First-principles data

With RPBE, we obtain for Ru self-diffusion along the (10-12)[1-210] symmetric tilt grain boundary in hcp Ru (remark: the same calculation in r2SCAN missed its lab check; may depend on the cell's width) a ruthenium self-interstitial migration barrier, [101̄1̄] direction of 1.22 eV.